Simulation summary

We ran RPBE on rescaled r2SCAN geometries on interstitial C in Ti2AlN [P63/mmc] (C takes a site of N and pushes that atom out, under 1 bar each of CH4 and H2, if no compound forms) (remark: not checked against measurements; the lowest interstitial has a host atom off its site, which may take a high barrier to reach; in the undisturbed crystal it would dissolve less, bind to vacancies more strongly and perhaps move faster; beyond the dilute limit, so only a formal value) and found that its log₁₀ ceq (dissolved C atoms per host atom, T = 800 °C) is -1.6.